Computed values

We ran optB88-vdW//PBE0-D3(BJ) on the gas-phase reaction Al(CH3O)I2 → AlI2 + CH3O (remark: not checked against measurements) and found that its reaction enthalpy Δ<sub>r</sub>H at T = 298 K is 423.6 kJ/mol. When an O atom (bonded to 2 In and 2 Zn; 2.80 Å from the defect) at interstitial H (charge +1; as a hydroxyl; nearest metals Zn at 2.2 Å, Zn at 2.3 Å, In at 2.4 Å, Zn at 2.8 Å and In at 2.9 Å) in In-Zn-O in the amorphous phase (In:Zn at. ratio 1:1) is calculated with HSE06 on r2SCAN geometries (remark: such values missed their lab check; a learned potential made the glass), the ¹⁷O QCC (C_Q) is 3.62 MHz. When the reaction O-H* + O-Hf(NMe2)3* → (O)2Hf(NMe2)2* + HNMe2 (later ligand exchange; following O-H* + Hf(NMe2)4 → O-Hf(NMe2)3* + HNMe2; the grafted Hf is bonded to two O and one OH of the surface) on monoclinic HfO<sub>2</sub>(001) with a bridging hydroxyl coverage of 7.6 OH/nm² (1.06 nm² cell) is calculated with HSE06-D3(BJ)//r2SCAN+rVV10 (remark: not checked against measurements), the overall reaction energy, products separated is 0.52 eV, the ΔE<sub>r</sub> to the adsorbed product state, prior to desorption is -0.74 eV and the desorption energy of the gaseous product is 1.25 eV. We ran HSE06 on r2SCAN geometries on a Zn atom (bonded to 5 O; 3.66 Å from the defect) at interstitial H (charge -1; as H on metal; nearest metals Zn at 1.6 Å, Zn at 1.7 Å, Ga at 2.3 Å, Zn at 2.8 Å and In at 3.1 Å) in amorphous multicomponent oxide with In, Ga and Zn cations in a mole ratio of 1:3:6 (remark: such values missed their lab check; a learned potential made the glass; usually not the lowest form at this charge) and found that its C_Q(⁶⁷Zn) is -7.6 MHz. When ZrCo<sub>3</sub>B<sub>2</sub> in R-3m (r2SCAN structure) is calculated with r2SCAN + SOC + Boltzmann transport with a constant relaxation time (remark: the same calculation in r2SCAN missed its lab check on Hall coefficients for a constant mean free path; so anisotropic that a polycrystal's value can lie far from the mean), the weak-field ordinary Hall coefficient at 295 K with the magnetic field along the a axis is 3.62 ×10⁻¹⁰ m³/C, the weak-field ordinary Hall constant at 295 K for a c-axis field (positive if hole-like) is -3.13 ×10⁻¹⁰ m³/C and the ordinary Hall coefficient R<sub>0</sub> in the weak-field limit at 295 K, averaged over directions (negative for electron-like carriers) is 1.37 ×10⁻¹⁰ m³/C. We ran RPBE//r2SCAN+rVV10 on the reaction Zn* + 2 HCl(g) + TMEDA(g) → Zn vacancy holding 2 H + ZnCl2(TMEDA)(g) (TMEDA = tetramethylethylenediamine) at a top Zn atom (originally bonded to 3 O) on bare wurtzite ZnO(10-10) (1.34 nm² cell) (remark: not checked against measurements) and found that its overall reaction energy per removed atom is -2.63 eV. We ran B2GP-PLYP-D3(BJ)//ωB97X-D3(BJ) on the gas-phase ion-pair formation e⁻ + Te(CF3)Cl → TeCl⁻ + CF3⁺ + e⁻ (remark: not checked against measurements) and found that its reaction threshold energy from thermochemistry at 0 K is 8.79 eV. We ran DFT-r2SCAN on NbRh in Pmma (r2SCAN structure, axes b < c < a) and found that its areal ballistic conductance for transport normal to the (111) plane is 1.03 ×10¹⁵ S/m². We ran DFT-HSE06 on the point defect Au<sub>Si</sub> in 3C-carborundum and found that its zero-phonon line for hole capture in charge state -1 is 1.64 eV, its structural relaxation energy after a defect of charge -1 captures a hole is 0.25 eV, its average phonon energy for hole capture in charge state -1 is 81 meV, its Huang–Rhys factor S (lower bound, hole capture, q = -1) is 3.0, its classical activation barrier to radiationless hole capture at a centre of charge -1 is 1.97 eV and its emission peak energy for radiative hole capture in charge state -1 is 1.39 eV. When an added fluorine atom in amorphous Ru<sub>50</sub>Ta<sub>50</sub> (mean over cells, most stable site half filled in equilibrium with ideal F2 gas) is calculated with DFT-r2SCAN (remark: not checked against measurements; a learned potential made the glass), the decimal logarithm of the gas-phase pressure in bar at 25 °C is -65.2, the decimal logarithm of the gas-phase pressure in bar at 100 °C is -50.4 and the decimal logarithm of the gas-phase pressure in bar at 400 °C is -24.1. When intact adsorbed PCl3 on clean RuAl(110) slab (coverage 1.00 per nm²) is calculated with r2SCAN on r2SCAN+rVV10 geometries (remark: at best metastable, as a reacted form is lower), the work function with the adsorbate present is 4.93 eV. We ran PBE0-D3(BJ)/SMD//B3LYP-D4 on the aqueous cleavage of the Si-F bond of Si(OH)F2-F by water (helped by HF) (3 further explicit waters, etchant at 1 mol/L, associative path) (remark: this method missed its lab check; in ωB97M-V/SMD it lies below a neighboring minimum, so is no barrier from that side) and found that its relative Gibbs energy of TS1 (Si-O formation, 25 °C, separated reactants taken as zero) is 33.2 kJ/mol and its ΔG of TS2 vs. separated reactants (H transfer, 25 °C) is 10.9 kJ/mol. When the reaction O-[C3H9Si]* + MoCl5 → O-MoCl4* + [C3H9Si]Cl at a full inhibitor layer of (dimethylamino)trimethylsilane (bound by SiMe3(NMe2) + H* → SiC3H9* + C2H7N; 3.9 per nm²), less one molecule per cell, on amorphous Ta<sub>2</sub>O<sub>5</sub> with 4.7 OH per 100 Å² of surface (1.27 nm² cell, gas at 10 Pa) is calculated with transition-state theory on r2SCAN+rVV10 (remark: not checked against measurements; one patch of a glass that a learned potential made; the slab has a lower form; with estimated vibrations), the log10 of the prefactor of the reaction from the adsorbed state in s⁻¹ at 400 °C is 12.8 and the decadic logarithm of the rate coefficient in s⁻¹ for reaction out of the adsorbed state at 400 °C is -6.6. We ran DFT-r2SCAN on a Ga atom (with a share of the trapped electrons; neighbours O at 1.90, 1.98 and 1.98 Å; nearest metal Ga at 2.58 Å; 1.62 Å from the defect) at an O vacancy (charge 0; the missing O was bonded to 2 Ga and 1 Zn; nearest metals Ga at 1.6 Å, Ga at 1.8 Å, Zn at 2.5 Å, Ga at 3.0 Å and Ga at 3.3 Å) in Ga-Zn-O in the amorphous phase (Ga:Zn at. ratio 5:1) (remark: such values missed their lab check; a learned potential made the glass) and found that its C_Q (e²qQ/h) of ⁷¹Ga is 32.0 MHz and its asymmetry η<sub>Q</sub> of the quadrupole coupling tensor is 0.39. We ran r2SCAN+rVV10 on HfO<sub>2</sub>:(Sc,Nb) in the polar Pca2₁ phase, on 12.5% and 12.5% of cation sites respectively (stress-free, one quasi-random Hf24Sc4Nb4O64 cell, lowest unconstrained path found for polarization reversal in 32 formula units) and found that its saddle-point volume per cation site is 32.51 Å^3 and its computed energy gap (at the transition state) is 3.44 eV. When interstitial H near the interface of SiO2 on the polar faces of 4H-SiC (4.1 Å into the amorphous SiO2 from interface 2, the C face, (000-1), of 4H-SiC against SiO2, bonded to 1 O at charge +1, bonded to 1 Si at charge -1) is calculated with TASK (remark: one site in one model; one charge is only metastable; the same calculation in HSE06 missed its lab check), the thermodynamic charge-state transition energy (+1/0) measured from the valence band top of 4H-SiC is 3.22 eV. When adsorbed Al cluster of size n = 6 on Ir(111) (unreacted with the surface) is calculated with r2SCAN+rVV10 (remark: this method missed its lab check), the energy of the heaped or upright form less the flat-lying form is 2.03 eV. When a Si atom (in C3H7Si; bonded to C, and to 4 W of the surface) of reacted Si(nPr)Cl3 (split into C3H7Si (on W) and 3 × Cl (on W)) on bare W(110) surface (coverage 0.88 per nm²) is calculated with r2SCAN+rVV10 (remark: other products may be lower), the bond length d(Si-C) is 1.89 Å, the shortest adsorbate–surface Si–W distance is 2.43 Å, the Si-W bond length to surface (max) is 2.84 Å and the height above the topmost non-hydrogen atom of the adsorbate-free surface is 1.8 Å. When B on Si's site next to a vacancy of O in alpha-quartz SiO2 in P3221 (charge 0, spin 1/2, about C1 symmetry, nucleus: O with 1 B at 1.37 Å and 1 Si at 1.62 Å, 4.02 Å from the atom with the most spin) is calculated with PBEsol on HSE06 geometries, the ¹⁷O isotropic hyperfine coupling constant is -4.57 MHz, the anisotropic ¹⁷O hyperfine coupling constant b (A∥ = a + 2b) is -0.63 MHz, the ¹⁷O quadrupole coupling constant is -5.57 MHz and the atomic spin population (Voronoi partitioning) is 0.009 electrons. When H transfer from adsorbed N<sub>2</sub>H<sub>4</sub> to adsorbed acac, giving Hacac* + NH<sub>2</sub>NH*, on Ru(10-15) (Hacac: acetylacetone (enol), acac: acetylacetonate) is calculated with harmonic transition-state theory on RPBE//rev-vdW-DF2, the log₁₀(k<sub>1</sub>/s⁻¹), forward step, per site with θ = 1 for each adsorbed reactant, T = 200 °C is 8.9, the log₁₀(k<sub>1</sub>/s⁻¹), forward step, per site with θ = 1 for each adsorbed reactant, T = 300 °C is 9.6, the log₁₀(k<sub>1</sub>/s⁻¹), forward step, per site with θ = 1 for each adsorbed reactant, T = 400 °C is 10.1 and the base-10 logarithm of the per-site reverse rate constant in s⁻¹ at 300 °C and unit coverages is 12.6. When the reaction HfCl4 → HfCl3* + Cl* (dissociative adsorption) on pristine α-Al<sub>2</sub>O<sub>3</sub>(0001) (1.37 nm² cell) is calculated with RPBE//r2SCAN+rVV10 (remark: not checked against measurements), the energy of adsorption before reaction, with negative values for bound states is -2.32 eV, the reaction energy relative to the separated reactants is -2.42 eV and the energy change from the separated reactants to the product, at the best site located is -2.83 eV. When the reaction SiHCl3* → SiHCl2* + Cl* on Si-terminated NiSi2(111) is calculated with optB88-vdW//rev-vdW-DF2 (remark: the same calculation in rev-vdW-DF2 missed its lab check), the energy barrier for the surface reaction from the adsorbed initial state is 0.49 eV and the apparent activation energy relative to the gas-phase reactant is -0.01 eV. We ran HSE06 ΔSCF on r2SCAN+rVV10 geometries on an O atom (bonded to C) of intact adsorbed CO on clean AlN(10-10) slab (coverage 1.08 per nm²) (remark: its lab check passed, but had no case like this; less sure, as electrons probably drifted into a level that the hole pulls down) and found that its O 1s XPS binding energy referred to the vacuum level of the surface before adsorption and calibrated to a single measured peak is 539.52 eV. When the recoil ejection of Cl from the surface of (2×1)-reconstructed Si(100) surface with each dimer bearing one H and one OH, the latter always on the same side of the row, and then 0.8 × 10¹⁴ cm⁻² of Cl put in place of OH (kick along the outward normal to the Cl atom, which has 1 Cl-Si bond to the surface and lies 0.14 Å below the highest atom, 1.18 nm² cell at 0 K) is calculated with r2SCAN molecular dynamics (remark: not checked against measurements), the estimated final outward KE of ejected Cl following a recoil of 4.953 eV is 0.19 eV and the estimated final outward KE of ejected Cl following a recoil of 6.121 eV is 1.52 eV. We ran LAK on r2SCAN geometries on an O atom (bonded to 2 In and 2 Zn; 2.74 Å from the defect) at an O vacancy (charge +2; the missing O was bonded to 2 In and 2 Zn; nearest metals Zn at 2.3 Å, In at 2.4 Å, Zn at 2.5 Å, In at 2.6 Å and Zn at 3.0 Å) in amorphous multicomponent oxide with In, Ga and Zn cations in a mole ratio of 5:1:6 (remark: such values missed their lab check; a learned potential made the glass; the sign means little, as η is near 1) and found that its ¹⁷O QCC (C_Q) is -1.77 MHz. When the reaction Ru(tmm)(CO)3 → Ru(CO)3* + tmm* (Ru(tmm)(CO)3 = tricarbonyl(trimethylenemethane)ruthenium) at a full inhibitor layer of aniline (bound by aniline → C6H6N* + ½ H2; 5.4 per nm²) on bare Cu(111) (1.48 nm² cell, gas at 10 Pa) is calculated with transition-state theory on r2SCAN+rVV10 (remark: not checked against measurements; a structure isn't fully relaxed; a surface atom is drawn up, over an unknown barrier; from a constrained structure, not a true saddle; its electronic state is in doubt; the final products' energy is unknown; with estimated vibrations), the log10 of the net rate per site in s⁻¹ at 150 °C, ignoring competing reactions is -39.9, the log10 of the net rate per site in s⁻¹ at 250 °C, ignoring competing reactions is -32.3 and the log10 of the net rate per site in s⁻¹ at 350 °C, ignoring competing reactions is -27.2. We ran r2SCAN+rVV10 on layered hexagonal (held flat) AlN with Be on 4.17% of the cation sites and O on 4.17% of the anion sites (stress-free, one quasi-random Al46Be2N46O2 cell) and found that its effective coordination number around O is 4.0 and its mean bond length around O is 1.959 Å. We ran r2SCAN+rVV10 on HNMe2 adsorbed on hydroxylated bixbyite Y2O3(111), with 3.1 bridging OH per nm² (coverage 0.52 per nm², intact) and found that its minimum N-Y distance between adsorbate N and surface Y is 2.57 Å, its min. d(H···O), H-bond with the adsorbed molecule's N-H as the donor is 2.01 Å, its maximum change in N–H bond length upon adsorption is 0.015 Å and its maximum change in C–N bond length upon adsorption is 0.011 Å. We ran PBE0-D3(BJ) on r2SCAN+rVV10 geometries on one N2 molecule in hydrogenated amorphous silicon carbon nitride (SiCN:H) with 39 at.% H (model composition Si<sub>36</sub>N<sub>22</sub>C<sub>28</sub>H<sub>54</sub>) (at one cell's bottleneck, in a ring of 12 Si, 5 C and 7 N atoms, centred 1.42 Å from the nearest atom of the undisturbed glass, closest contact N to H 2.06 Å) (remark: not checked against measurements; the glass is a bond-switching model) and found that its energy barrier for permeation from the gas phase to the highest saddle point on the most favourable path through the glass is 1.39 eV and its diffusion barrier (highest point on the lowest-barrier path through the glass, relative to the lowest-energy site) is 1.70 eV. When a Zn atom (bonded to 4 O; 2.53 Å from the defect) at interstitial H (charge -1; as a hydroxyl; nearest metals In at 2.5 Å, Zn at 2.5 Å, In at 2.6 Å, In at 2.6 Å and Zn at 2.7 Å) in amorphous In-Ga-Zn oxide (In:Ga:Zn = 2:1:1) is calculated with LAK on r2SCAN geometries (remark: such values missed their lab check; a learned potential made the glass; metals trap two of the electrons, and in HSE06 such forms are almost never as stable as charge +1), the C_Q(⁶⁷Zn) is 22.4 MHz. We ran HSE06 on r2SCAN geometries on interstitial H at the 90° Shockley partial in Ge in Fd-3m (Burgers vector 1/6⟨112⟩, line along ⟨110⟩, glide plane (111), core structure: glide set, with the double-period reconstruction, one defect per 16.1 Å of line) (remark: the same calculation in r2SCAN missed its lab check in Si; an electronic state is unsure) and found that its E<sub>b</sub> to the dislocation (E<sub>b</sub> > 0 attractive), E<sub>F</sub> − E<sub>VBM</sub> = 0.04 eV is 0.45 eV and its E<sub>b</sub> to the dislocation (E<sub>b</sub> > 0 attractive), E<sub>F</sub> − E<sub>VBM</sub> = 0.61 eV is 0.76 eV. When a Hf atom (bonded to 3 N and 2 C, and to 2 Si of the surface) of intact adsorbed HfCp(NMe2)3 on bare C54-TiSi2(001) (coverage 0.64 per nm²) is calculated with PBEsol ΔSCF on r2SCAN+rVV10 geometries (remark: not checked against measurements; the thin slab distorts; the surface is metastable, as it has a lower form; partly dissociated, with a bond stretched by over 18%; less sure for a transition metal in a compound), the core-level Hf 4f7/2 binding-energy shift (relative to Hf bonded to 3 N and 5 C in gaseous HfCp(NMe2)3, after adding the adsorbate-free surface's work function) is -0.97 eV.